Simulation summary

CaAl (#63)
functional: r²SCAN
mean atomic volume: 27.5 Å^3/atom

Er$_2$FeSi$_2$ (#12)
functional: r²SCAN
Fe–Si nearest-neighbor distance: 2.37 Å
nearest-neighbour Si–Si distance: 2.47 Å
Er–Si nearest-neighbor distance: 2.87 Å

Ti3CoAl2C (Fd-3m)
functional: r²SCAN
density of states at the Fermi energy: 0.97 per eV per atom

Sc$_2$IrAg (#225)
functional: r²SCAN
partial DOS of Sc 3d states at E$_F$ per eV and Sc atom: 0.56
partial DOS of Ir 5d states at E$_F$ per eV and Ir atom: 0.25
partial DOS of Ag 4d states at E$_F$ per eV and Ag atom: 0.076

Sc$_3$Te (#123)
functional: r²SCAN
mean atomic volume: 23.4 Å^3/atom

CrNi$_9$Ge$_2$ (#123)
functional: r²SCAN
absorptive part of the interband relative permittivity at 0.5 eV: 67
absorptive part of the interband relative permittivity at 0.75 eV: 65
absorptive part of the interband relative permittivity at 1 eV: 66
absorptive part of the interband relative permittivity at 1.25 eV: 57
absorptive part of the interband relative permittivity at 1.5 eV: 51
absorptive part of the interband relative permittivity at 2 eV: 25

Li3Sn2Cl7 (Cmc21), 119Sn Mössbauer spectrum
functional: r²SCAN
Sn isomer shift relative to CaSnO$_3$ or SnO$_2$: 4.07 mm/s
quadrupolar splitting for Sn: 0.72 mm/s
V$_{zz}$ at the Sn nucleus: -8.67 ×10²¹ V/m²
Sn quadrupolar asymmetry parameter η$_Q$: 0.16

TaVSn (#63), 119Sn Mössbauer spectrum
functional: r²SCAN
Sn isomer shift relative to CaSnO$_3$ or SnO$_2$: 1.52 mm/s
quadrupolar splitting for Sn: -0.24 mm/s
V$_{zz}$ at the Sn nucleus: 2.71 ×10²¹ V/m²
Sn quadrupolar asymmetry parameter η$_Q$: 0.63

LaNi$_2$Cu$_{10}$ (#69)
functional: r²SCAN
free-carrier plasma energy without interband screening: 4.00 eV
smallest principal Drude plasma energy ħω_p: 3.67 eV
ħω of the lowest plasmon: 8.40 eV
quasi-static Q$_{LSPR}$ (−ε$_1$/ε$_2$) at 633 nm: 0.42
total solar absorptance of an opaque surface: 34 %
fraction of daylight transmitted by a 10-nm-thick film: 25 %

Ba$_3$Sn$_2$P$_4$ (#15), 119Sn Mössbauer spectrum
functional: r2SCAN+rVV10
Sn isomer shift relative to CaSnO$_3$ or SnO$_2$: 1.80 mm/s
quadrupolar splitting for Sn: -1.19 mm/s
V$_{zz}$ at the Sn nucleus: 12.6 ×10²¹ V/m²
Sn quadrupolar asymmetry parameter η$_Q$: 0.94

FePd$_{12}$Bi$_3$ (#123)
functional: r²SCAN
N(E$_F$) with SOC: 0.47 per eV per atom

Na$_2$BaAs$_4$ (#15)
functional: r2SCAN+rVV10
mean net atomic charge of Na from Bader analysis: 0.83 e
mean net atomic charge of Ba from Bader analysis: 1.33 e
mean net atomic charge of As from Bader analysis: -0.75 e

C$_8$H$_{22}$I$_4$N$_2$Pb (#14)
functional: r2SCAN+rVV10
computed band gap E$_g$: 2.52 eV

Ni$_6$PdPt$_3$ (#11)
functional: r²SCAN
V$_{zz}$ at the Pd nucleus: -1.90 ×10²¹ V/m²
Pd quadrupolar asymmetry parameter η$_Q$: 0.40
modulus of the palladium nuclear quadrupole coupling e²Qq/h: 30.3 MHz
maximum palladium nuclear quadrupole resonance (NQR) frequency: 8.82 MHz

MgTiNi$_{14}$ (#123)
functional: r²SCAN
saturation magnetisation μ_0M_s: 0.52 T
spin polarization at E$_F$: -75 %

Ba$_2$Pd$_5$B$_4$ (#12)
functional: r²SCAN
mean atomic volume: 16.4 Å^3/atom

Ba$_2$V(BO$_3$)$_2$ (#12)
functional: r2SCAN+U
average spin moment m$_s$ per V site including the moments it induces: 3 Bohr magnetons

Na$_3$Ag$_3$HgCl$_8$ (#166)
functional: r²SCAN
ΔE(VB1–VB2): 0.00 eV

AmMo(PO$_4$)$_2$ (#12)
functional: r2SCAN+U
mass density: 5.69 g/cm³
SOC-corrected formation energy: -2.693 eV/atom

La2AgAu6 (P-3m1)
functional: r²SCAN
per-atom electron population of the occupied Au(5d) states: 9.7
E$_F$-referenced center of mass of the occupied Au 5d partial DOS: -4.50 eV

Na$_3$Ce$_2$PaSe$_6$ (#12)
functional: HSE
computed band gap E$_g$: 0.00 eV

K$_2$MgInCl$_6$ (#166)
functional: r2SCAN+rVV10
mean net atomic charge of K from Bader analysis: 0.90 e
mean net atomic charge of Mg from Bader analysis: 1.73 e
mean net atomic charge of In from Bader analysis: 1.27 e
mean net atomic charge of Cl from Bader analysis: -0.80 e

La$_2$InAl$_2$ (#127)
functional: r²SCAN
V$_{zz}$ at the La nucleus: 5.41 ×10²¹ V/m²
La quadrupolar asymmetry parameter η$_Q$: 0.78
modulus of the lanthanum nuclear quadrupole coupling e²Qq/h: 27.0 MHz
maximum lanthanum nuclear quadrupole resonance (NQR) frequency: 5.41 MHz
V$_{zz}$ at the In nucleus: -3.46 ×10²¹ V/m²
In quadrupolar asymmetry parameter η$_Q$: 0.00

Cs$_3$SmEr$_2$Se$_6$ (#12)
functional: r2SCAN+rVV10 shifted to the HSE06 gap
index of refraction at 589 nm for light polarized perpendicular to the ab-plane: 2.36
refractive index for 589 nm light polarised parallel to the b-axis: 2.46
refractive index at 589 nm for light polarized along a: 2.46